[DFT (r2SCAN)] ordered Mg0.5Cd0.5Te (Cm, No. 8): formation energy from the elements = -0.81 eV/atom
[DFT (LDA)] intermetallic Ni2AuCd (P4/mmm, No. 123), -0.5% uniaxial deformation along [100]: density of electronic states g(E) within roughly 0.2 eV on either side of the Fermi level = 0.771 states/eV per atom, mean Fermi speed = 3.395 10⁵ m/s, total energy per atom referenced to zero strain = 0.127 meV/atom, uniaxial stress (tension positive) = -0.268 GPa
[PET-OMat-S (machine-learned potential)] ordered Ge0.5Si2Sn0.5C2 (P3m1, No. 156): incompressibility = 138 GPa
[DFT (LDA)] intermetallic MgScZnNi (F-43m, No. 216): density of electronic states g(E) within roughly 0.2 eV on either side of the Fermi level = 0.656 states/eV per atom, mean Fermi speed = 5.042 10⁵ m/s
[PET-MAD-S 1.6 (machine-learned potential)] strontium gold nitride Sr2AuN (R3m, No. 160): incompressibility = 52 GPa
[rVV10] ordered TiNbSe0.5S0.5 (Imma, No. 74), under +2.25% shear between [010] and [001] (remark: without LO-TO splitting): maximum zone-center phonon frequency (no LO-TO splitting) = 312 cm⁻¹
[MACE-MPA-0+D3(BJ) (machine-learned potential)] silver aluminum oxide AgAlO2 (I-42d, No. 122): lowest zone-center optical phonon frequency (negative if imaginary) = 51.33 cm⁻¹
[DFT (r2SCAN)] bismuth tantalum oxide BiTaO4 (P2/c, No. 13): total (electronic + ionic) dielectric constant = 49.0 [experiment: BiTaO4 (phase not stated): static permittivity 43.5 (ceramic, at microwave frequency)]
[r²SCAN+D3(BJ)-ATM] intermetallic Sc3Ti3W2Zn4 (I4/mmm, No. 139): formation energy from the elements = -0.12 eV/atom
[optB88-vdW] BaAu2SnTe2Se2 (C2, No. 5) (remark: doubtful: it includes the strain energy of another functional's geometry): formation energy from the elements = -0.62 eV/atom
[PET-OMat-S (machine-learned potential)] titanium aluminum carbide Ti2AlC (R-3m, No. 166): formation energy from the elements = -0.70 eV/atom
[PET-MAD-S 1.6 (machine-learned potential)] intermetallic Pt2Ni2CuRu3 (Fmmm, No. 69) (remark: without LO-TO splitting): maximum zone-center phonon frequency (no LO-TO splitting) = 264 cm⁻¹
[r²SCAN+rVV10] intermetallic HfSn2 (Cmcm, No. 63), (001) plane strained biaxially by -2.25%: density of electronic states g(E) within roughly 0.2 eV on either side of the Fermi level = 0.342 states/eV per atom
[OFR2] InGa2N2As (P3m1, No. 156), P = 5 GPa: volume = 15.5 Å3/atom
[PET-MAD-S 1.6 (machine-learned potential)] CuAl2-type AgIn2, P = 1 GPa: lowest zone-center optical phonon frequency (negative if imaginary) = 39.78 cm⁻¹
[DFT (r2SCAN)] ordered Sr0.5Ca0.5F2 (P4/mmm, No. 123): calculated Eg = 7.56 eV